- a Si dangling bond (backed by two Si and one O) near the interface of HfO2/SiO2 on Si(001) (model 2), 0.6 Å into the Si from interface 4, the lower (001) face of Si against SiO2: DFT-HSE06 (remark: one site in one model; this method failed its lab check) (+1/0) charge transition level above the Si VBM 0.20 eV, trap depth below the Si conduction band, +1/0 transition 0.93 eV, Et − Ev (+1/0), a-HfO2 2.93 eV, (+1/0) charge transition level below the CBM of amorphous HfO2 2.62 eV, Et − Ev (+1/0), a-SiO2 3.91 eV, (+1/0) charge transition level below the CBM of amorphous SiO2 3.56 eV
- interstitial hydrogen near the SiO2/Si(110) heterointerface, 3.4 Å into the Si from interface 2, bonded to 2 Si at charge +1, bonded to 1 Si at charge -1: TASK (remark: one site in one model; its depth differs with its charge; the same calculation in HSE06 missed its lab check) (+1/-1) charge transition level above the Si VBM 0.76 eV